Task: estimate the HSE06 result for the (100) surface of CoAgCu [C2/m] (film 11.9 angstroms in thickness) (remark: doubtful: the cells may be in different spin or electronic states, so their differences needn't come from the stated change).
Answer: net spin moment 0.7 μB/atom

Q: What does r2SCAN give for Al-site Pb (PbAl) in LaYAl$_2$ [Fm$\bar{3}$m] (1 in every 16 substituted)?
A: The electronic density of states near the Fermi level (within about 0.4 eV) is 0.425 states/eV per atom.

Task: estimate the PBEsol result for Fe substituting for Co in CoB [I41/amd] (1 in 16).
Answer: a-axis lattice constant 2.915 Å, c-axis length 14.33 Å, average distance from the impurity site to the 7 nearest atoms 2.112 Å and change in average atomic volume 0.175 %

Q: What does r2SCAN+SOC give for Ti2Sn [I4/mmm]?
A: The formation energy from the elements is -0.3 eV atom⁻¹.

Q: What does PBEsol give for Sb-site As (AsSb) (8-fold site) in CuZr$_2$Sb$_3$ [P$\bar{4}$m2] (1 in every 12 substituted)?
A: The electronic density of states near the Fermi level (within about 0.4 eV) is 0.566 states/eV per atom.

Q: What does HSE06 give for Pd$_2$NiAu [R$\bar{3}$m] (remark: doubtful: the cells may be in different spin or electronic states, so their differences needn't come from the stated change)?
A: The net spin moment is 0.4 μB/atom.

Q: What does SCAN+rVV10 give for the (100) surface of Zr$_2$N$_2$O [C2/m] (film 15.6 angstroms in thickness)?
A: The IP is 3.9 eV.

Task: estimate the PBEsol+DMFT result for the (110) surface of half-Heusler ErNiSb [F-43m] (6.6 Å film) (remark: 4f levels left out).
Answer: calculated band gap 0.0 eV

Q: What does PBEsol give for a neutral vacancy on the C sublattice (v$_{\mathrm{C}}$) (site 2 of 4) in Hf$_6$VC$_7$ [C2/m] (calculated in a cell of 42 atoms)?
A: The electronic density of states near the Fermi level (within about 0.4 eV) is 0.233 states/eV per atom.

Q: What does HSE06 give for Se-site As (AsSe) (site 2 of 3) in WMoSe$_3$Te [P$\bar{6}$m2] (1 in every 18 substituted)?
A: The calculated widest gap in the density of states around E$_F$ is 0.569 eV and the calculated E$_{gap}$ (HOMO-LUMO) is 0.000 eV.

Q: What does PBEsol give for the (010) surface of Zr$_3$Ru$_2$Si$_4$ [C2/m] (film 8.0 angstroms in thickness)?
A: The specific surface energy is 2.3 J/m2.

Q: What does r2SCAN give for Zn-site Fe (FeZn) (site 5 of 5) in CdZn$_5$S$_2$Se$_4$ [P1] (1 in every 10 substituted)?
A: The total magnetic moment per cell is 4.001 μ_B and the largest single-site spin moment (m$_{max}$) is 3.456 μ_B.

Task: estimate the PBEsol result for the (11$\bar{2}$0) surface of SrCuAs [P$\bar{6}$m2] (film 8.3 angstroms in thickness).
Answer: specific surface energy 1.0 J/m2

Q: What does rVV10 give for Zr$_2$TaSeS$_4$Te [Cm]?
A: The electronic density of states near the Fermi level (within about 0.4 eV) is 0.426 states/eV per atom, the G$_H$ is 21.19 GPa, the isotropic Young's modulus in the Voigt–Reuss–Hill (VRH) scheme is 52.79 GPa, the highest zone-center phonon frequency of the computed cell is 320.5 cm-1, the enthalpy of mixing ΔH$_{mix}$ from the Cm end members Zr$_2$TaSe$_5$Te and Zr$_2$TaS$_5$Te is -4.715 meV per atom and the Poisson's ratio (Voigt–Reuss–Hill average) is 0.246.

Task: estimate the r2SCAN result for ZrPdAs [P31m].
Answer: a-axis lattice constant 6.727 Å and c-axis length 3.968 Å

Q: What does HSE06 give for the (101) surface of AgBiOSe [P4/nmm] (film 11.0 angstroms in thickness)?
A: The conduction band minimum below the vacuum level is 4.3 eV.

Task: estimate the PBE0-1/3 result for Mn$_2$GeBr$_6$ [C2/m].
Answer: calculated widest gap in the density of states around E$_F$ 5.072 eV, calculated E$_{gap}$ (HOMO-LUMO) 5.072 eV and largest single-site spin moment (m$_{max}$) 4.596 μ_B

Task: estimate the HSE06 result for neutral Al on the Ga site (AlGa) (site 4 of 5) in Ga$_5$AlP$_2$As$_4$ [Pmm2] (calculated in a cell of 24 atoms).
Answer: calculated widest gap in the density of states around E$_F$ 1.986 eV and calculated E$_{gap}$ (HOMO-LUMO) 1.986 eV

Task: estimate the r2SCAN result for neutral C on the N site (CN) (next to 2 Cr and 4 Ti) in Ti$_4$CrCN$_4$ [C2/m] (30-atom simulation cell, with respect to the elemental phases) (remark: not the ground state; doubtful: it includes the strain energy of another functional's geometry).
Answer: defect formation energy 1.8 eV

Q: What does r2SCAN give for InGa$_4$BAs$_6$ [Pm] (remark: doubtful: the gap is so narrow that the bands may be inverted)?
A: The electron effective mass m* is 0.06 m₀.

Task: estimate the LDA result for the (100) surface of InAlAsSb [Pmn21] (19.5 Å film).
Answer: conduction band minimum below the vacuum level 4.3 eV

Task: estimate the r2SCAN result for Se substituting for I (site 1 of 4) in NaCa2TlI6 [Amm2] (1 in 18).
Answer: total magnetic moment per cell 1.002 μ_B and largest single-site spin moment (m$_{max}$) 0.343 μ_B

Q: What does PBEsol give for the (11$\bar{2}$0) surface of ZnInAsTe [R3m] (film 6.4 angstroms in thickness)?
A: The specific surface energy is 0.5 J/m2.

Task: estimate the PET-OMAD-S+D3(BJ) (machine-learned potential) result for AlIn4GaSe6 [Cm].
Answer: formation energy from the elements -0.5 eV atom⁻¹